Computed values

Compound	Symmetry	System	Theory	Average volume per atom [Å3/atom]
rhombohedral LiBiPb2O6	R3	(0001) plane strained biaxially by -1.5%	GGA-PBEsol	14
tetragonal YSc2GaN4	P4/mmm	-	PET-MAD-S 1.6 (machine-learned potential)	12